Calculations on tetragonal Al1 Fe1 Pb1 (space group I4mm) with r2SCAN+SOC yield a net magnetic moment μ of 0.82 Bohr magnetons per atom.
Calculations on tetragonal Co1 Cu1 O4 (space group I41md) (external pressure of 16 GPa) with MS0 yield a calculated energy gap of 0.00 eV.
With PET-OMat-S (machine-learned potential), we obtain for Nb6Mo5Co (space group Immm) a ΔEf of -0.08 eV atom⁻¹.
With PBEsol, we obtain for hexagonal Co3 Mo1 (space group P-6m2) a N(E) within ~0.2 eV of EF of 1.111 states/eV per atom, an average vF of 2.934 10⁵ m/s, a spin polarization around the Fermi energy of -23.76 % and a max. atomic spin moment ms of 1.649 μB.
Calculations on monoclinic C3 Ge4 Si6 Sn1 (space group Cm) (+1.5% strain along [100], no Poisson relaxation) with PBEsol yield a N(E) within ~0.4 eV of EF of 0.189 states/eV per atom.
With r2SCAN+SOC, we obtain for hexagonal Au1 C2 Ge1 Mo4 (space group P-6m2) a ΔEf of -0.03 eV atom⁻¹.
Calculations on monoclinic Bi1 Fe2 N1 Sb1 Sr2 (space group Cm) with HSE06 (remark: doubtful: it includes the strain energy of another functional's geometry) yield a ΔEf of -0.52 eV atom⁻¹.
Calculations on cubic Fe1 In1 Ru1 Ta1 (space group F-43m) with AM05 yield an elastic stiffness constant C44 of 119.1 GPa, a Poisson's ratio (Voigt–Reuss–Hill average) of 0.294, a polycrystalline longitudinal sound velocity of 5.469 km/s, a polycrystalline shear wave velocity of 2.952 km/s and a Debye temperature (elastic) of 399.9 K.
With r2SCAN, we obtain for monoclinic Mg2V2O7 (magnesium pyrovanadate) (space group C2/m) (remark: without LO-TO splitting) a maximum zone-center phonon frequency (no LO-TO splitting) of 932 cm-1.
With PBEsol, we obtain for tetragonal Ru1 Sn3 Sr1 (space group I4mm) a ΔEf of -0.37 eV atom⁻¹.
Calculations on trigonal C1 N3 Ti1 W3 (space group P3m1) with PBEsol yield a N(E) within ~0.2 eV of EF of 0.432 states/eV per atom.
Calculations on HgMg2S2Te (space group P3m1) with HSE06 yield a calculated direct gap Eg,dir of 0.334 eV.